Task: estimate the DD-PBE0 on HSE06 geometries result for the (S_N–Vac_B) defect complex in cubic boron nitride (charge +1, spin 1/2, about Cs symmetry, nucleus: B with 4 N at 1.55 to 1.58 Å, 1.55 Å from the atom with the most spin, mean of 2 alike) (remark: may be spin-contaminated).
Answer: isotropic ¹¹B hyperfine coupling a -16.0 MHz, axial ¹¹B hyperfine coupling b (A∥ = a + 2b) 2.73 MHz, quadrupole coupling eQVzz/h of ¹¹B 0.32 MHz and net spin on the atom (in its Voronoi cell) -0.003 electrons